La2Ni2Pt5In (P4/mbm) was studied in r²SCAN, where its reflectance (λ = 450 nm) equals 52 %, its reflectance (λ = 550 nm) equals 57 %, its reflectance (λ = 633 nm) equals 56 % and its reflectance (λ = 650 nm) equals 56 %.